Computed values

Hf$_{2}$SnGeO$_{8}$ (space group Immm, orthorhombic), under biaxial strain of -2.4% in the (001) plane, other dimensions fixed | r2SCAN+rVV10 | hole mass (harmonic mean over directions): 1.609 m_e | energy relative to the unstrained cell: 30.92 meV/atom | mean in-plane stress, positive in tension: -18.44 GPa
YIn$_{4}$N$_{5}$ (space group I4/m, tetragonal), lattice fixed to that of YSc$_{4}$N$_{5}$ | PBE (remark: doubtful) | hole mass (harmonic mean over directions): 0.538 m_e
α-Ga2O3 (space group R-3c), +2% uniaxial strain along [0001], other dimensions held | PBEsol | hole mass (harmonic mean over directions): 1.314 m_e | energy relative to the unstrained cell: 3.790 meV/atom | uniaxial stress, positive in tension: 6.634 GPa
NaScHf$_{2}$O$_{6}$ (space group I-42m, tetragonal) | PW91 | hole mass (harmonic mean over directions): 1.234 m_e
ordered Hf$_{0.75}$Zr$_{0.25}$O$_{2}$ (space group P-4m2, tetragonal) | PBEsol (remark: doubtful) | hole mass (harmonic mean over directions): 1.258 m_e
SrTaSbO$_{6}$ (space group F-43m, cubic) | LDA+U (remark: doubtful) | hole mass (harmonic mean over directions): 1.380 m_e
GeSi$_{5}$C$_{6}$ (space group P31m, trigonal), ε$_{biax}$ = -0.5% in the (10-10) plane | PBE | hole mass (harmonic mean over directions): 0.665 m_e | energy relative to the unstrained cell: 1.141 meV/atom | mean in-plane stress, positive in tension: -2.653 GPa
Sc$_{2}$O$_{3}$ (space group R3m, rhombohedral), -2.4% strain applied along the [11-20] axis | r2SCAN | hole mass (harmonic mean over directions): 0.999 m_e
In$_{2}$O$_{3}$ (space group P3$_{1}$21, trigonal) | PW91 (remark: doubtful) | hole mass (harmonic mean over directions): 2.013 m_e
ordered Hf$_{0.5}$Zr$_{0.5}$Cl$_{4}$ (space group P2, monoclinic), ε$_{biax}$ = +3% in the (001) plane | LDA (remark: doubtful) | hole mass (harmonic mean over directions): 2.134 m_e
InGaAl2N4 (space group Pm), +2% biaxial strain in the (001) plane | PBE | hole mass (harmonic mean over directions): 0.528 m_e | energy relative to the unstrained cell: 9.478 meV/atom | mean in-plane stress, positive in tension: 6.227 GPa
Mg2GeO2Se2 (space group Cm), -4.5% uniaxial strain along [010], other dimensions held | vdW-DF-C09 | hole mass (harmonic mean over directions): 1.289 m_e
PtPdSe$_{2}$S$_{2}$ (space group P-1, triclinic), -1% strain applied along the [001] axis | rev-vdW-DF2 (remark: doubtful: the gap is so narrow that the bands may be inverted) | hole mass (harmonic mean over directions): 0.653 m_e
SnCdSe$_{2}$, ultrathin sheet | PBEsol | hole mass (harmonic mean over directions): 0.666 m_e
Al2AsSb (space group P-4m2) | rVV10 | hole mass (harmonic mean over directions): 0.183 m_e
ordered Ge$_{0.5}$Si$_{2.5}$N$_{4}$ (space group R-3m, rhombohedral), pressure: 6 GPa | GFN1-xTB (tight binding) (remark: doubtful) | hole mass (harmonic mean over directions): 3.148 m_e
W$_{3}$MoS$_{2}$Se$_{6}$ (space group Pm, monoclinic) | optB88-vdW | hole mass (harmonic mean over directions): 0.889 m_e
ZrSO$_{5}$ (space group Pnma, orthorhombic) | PBE (remark: doubtful) | hole mass (harmonic mean over directions): 1.742 m_e
α-cristobalite GeO$_{2}$ | LDA | hole mass (harmonic mean over directions): 2.652 m_e
Pb2SnTiO6 (space group R3m) | GLLB-SC | hole mass (harmonic mean over directions): 0.980 m_e
ordered Ga$_{0.5}$Al$_{0.5}$As (space group P3m1, trigonal), ε$_{biax}$ = -0.75% in the (0001) plane | PBE | hole mass (harmonic mean over directions): 0.171 m_e
YSc$_{2}$InN$_{4}$ (space group P2/m, monoclinic), ε$_{biax}$ = +3.6% in the (001) plane | LAK | hole mass (harmonic mean over directions): 0.446 m_e | energy relative to the unstrained cell: 41.83 meV/atom | mean in-plane stress, positive in tension: 13.64 GPa
HgIn2As2Br2 (space group C2), +3.38% shear strain between [001] and [010] | PW91 | hole mass (harmonic mean over directions): 0.639 m_e | energy relative to the unstrained cell: 1.389 meV/atom | shear stress: 0.395 GPa
BaMgOS (space group Cmcm, orthorhombic) | r2SCAN | hole mass (harmonic mean over directions): 0.842 m_e
Cd$_{3}$Be$_{3}$S$_{5}$Se (space group P3m1, trigonal), under uniaxial strain of +2% in the [0001] direction, other dimensions fixed | GLLB-SC | hole mass (harmonic mean over directions): 0.639 m_e
Zn$_{2}$InAl$_{3}$O$_{8}$ (space group R-3m, rhombohedral), pressure: 4 GPa | PBE | hole mass (harmonic mean over directions): 1.868 m_e
Y$_{5}$LuTa$_{2}$O$_{14}$ (space group C2/m, monoclinic), lattice fixed to that of LaY$_{5}$Ta$_{2}$O$_{14}$ | PBEsol | hole mass (harmonic mean over directions): 2.123 m_e
ordered Hf$_{0.5}$Ti$_{0.5}$O$_{2}$ (space group I-4m2, tetragonal), ε$_{biax}$ = +1.5% in the (110) plane | SCAN (remark: doubtful) | hole mass (harmonic mean over directions): 2.721 m_e
HfGeO4 (space group P-4m2) | PBE (remark: doubtful) | hole mass (harmonic mean over directions): 1.692 m_e
HfSi$_{3}$O$_{8}$ (space group C2, monoclinic), -1.6% strain applied along the [001] axis | WC (remark: doubtful) | hole mass (harmonic mean over directions): 2.801 m_e
Ag$_{2}$InGaO$_{4}$ (space group P-6m2, hexagonal) | PBE (remark: doubtful) | hole mass (harmonic mean over directions): 1.402 m_e
Ba$_{2}$SrTi$_{3}$O$_{9}$ (space group P3m1, trigonal) | r2SCAN | hole mass (harmonic mean over directions): 1.415 m_e